DFT results

Compound; Symmetry; System; Method; Result; measured
FeBrF2; P42/mnm, No. 136; -; r2SCAN+U; magnetic moment 0.0 μ_B/atom; -
C2H5SCl; P21, No. 4; -; r2SCAN+D4; "density 1.52 g cm⁻³; formation energy with respect to competing phases 93 meV/atom"; -
NiK2P2; Pnma, No. 62; -; HSE06; calculated lowest direct bandgap 1.89 eV; -
CoThH4; P21/m, No. 11; -; r2SCAN; volume 9 Å^3/atom; -
Pt2Si; I4/mmm; -; PBE; magnetic moment 0.0 μ_B/atom; -
IrNiRe2; Cmcm, No. 63; -; r2SCAN; volume 13 Å^3/atom; -
AcYO2Cl2; Pmma, No. 51; -; r2SCAN; volume 20 Å^3/atom; -
BaK2O2; P-3m1, No. 164; -; G0W0@r2SCAN; "G0W0-corrected r2SCAN minimum direct band gap 4.40 eV; difference between the direct and fundamental band gaps (G0W0 from r2SCAN) 0.31 eV"; -
YbCsBr3; P4/mbm, No. 127; -; PBE; calculated band gap Eg 0.5 eV; -
Pb2OF2; Pnma, No. 62; gap: HSE06, wavelength: 589, thickness: 500; HSE06 (with PBE's spin-orbit coupling added); calculated lowest direct gap minus fundamental gap (SOC included) 0.00 eV; -
MnSrO3; Pnma, No. 62; -; r2SCAN+U; "largest atom-resolved magnetic moment 2.54 μB; magnetization 0.00 T; magnetic energy difference ΔE = E_other − EFM (lowest-energy other order) -93 meV per magnetic atom"; MnSrO3 (cubic, Pm-3m): ordered moment 2.6 μB (for Mn, 77 K)
AcOCl; R-3m, No. 166; -; r2SCAN+rVV10; calculated band gap Eg 4.4 eV; -